Calculated properties

HISS gives a SH-treated Si dangling bond (N3 back-bonded) near the Si$_3$N$_4$/GaN interface on the polar faces (depth 1.0 Å in a-Si$_3$N$_4$ from interface 2 with the N face (000$\bar{1}$) of GaN) (remark: one site in one model; the site was built around H, so may be tight; a lower structure may be missing; the passivant also bonds to other atoms; the passivant doesn't stay bonded at the defect; the defect moves or rebonds away from this site; not checked against measurements) a binding energy (positive if bound) relative to a free SH radical, Fermi level at mid-gap of GaN of 2.81 eV.